Relaxed structures from a DFT study of a free-standing 1.03 nm diameter [2-1-10] nanowire of Ti (P63/mmc); 14 atoms per repeat

They can include metastable forms, forms that only their symmetry keeps from distorting, and reference structures, such as a clean host or a free molecule. Many lattices were held, and may come from another functional.

A wire (14 Ti atoms), relaxed in PBEsol:
14
Lattice="2.9357 0 0 0 20.7 0 0 -10.35 17.9267" pbc="T F F"
Ti 1.498 4.403 5.464
Ti 0.028 6.644 5.686
Ti 2.639 2.011 5.83
Ti 0.149 3.822 7.69
Ti 0.002 8.454 7.756
Ti 1.528 6.183 7.904
Ti 1.494 1.414 7.979
Ti 1.53 4.169 10.015
Ti 1.495 8.948 9.967
Ti 0.007 1.894 10.19
Ti 0.147 6.537 10.224
Ti 2.64 8.333 12.107
Ti 0.025 3.697 12.232
Ti 1.492 5.941 12.443

A wire (14 Ti atoms), relaxed in PBEsol:
14
Lattice="2.9357 0 0 0 20.7 0 0 -10.35 17.9267" pbc="T F F"
Ti 1.468 4.358 5.47
Ti 0 6.614 5.685
Ti 0 2.027 5.776
Ti 0 3.855 7.712
Ti 0 8.474 7.733
Ti 1.468 6.201 7.897
Ti 1.468 1.477 7.96
Ti 1.468 4.149 10.03
Ti 1.468 8.873 9.967
Ti 0 1.876 10.194
Ti 0 6.496 10.214
Ti 0 3.736 12.241
Ti 0 8.323 12.151
Ti 1.468 5.992 12.456

A wire (14 Ti atoms), relaxed in r2SCAN:
14
Lattice="2.9357 0 0 0 20.7 0 0 -10.35 17.9267" pbc="T F F"
Ti 1.524 4.426 5.465
Ti 0.059 6.715 5.63
Ti 2.606 1.942 5.801
Ti 0.165 3.736 7.701
Ti 2.908 8.501 7.759
Ti 1.517 6.162 7.855
Ti 1.488 1.276 7.956
Ti 1.49 9.081 9.985
Ti 1.522 4.194 10.063
Ti 2.915 1.85 10.179
Ti 0.165 6.619 10.217
Ti 2.608 8.398 12.138
Ti 0.058 3.629 12.287
Ti 1.518 5.92 12.451

A wire (14 Ti atoms, net moment 5.4 μB), relaxed in r2SCAN:
14
Lattice="2.9357 0 0 0 20.7 0 0 -10.35 17.9267" pbc="T F F"
Ti 2.902 1.885 5.547
Ti 1.47 4.312 5.567
Ti 0.006 6.741 5.6
Ti 2.919 8.465 7.747
Ti 1.466 1.151 7.783
Ti 0.026 3.516 7.776
Ti 1.481 6.051 7.796
Ti 1.482 4.302 10.13
Ti 1.467 9.196 10.135
Ti 2.913 1.887 10.174
Ti 0.025 6.838 10.154
Ti 0.011 3.607 12.33
Ti 1.472 6.035 12.366
Ti 2.903 8.464 12.382
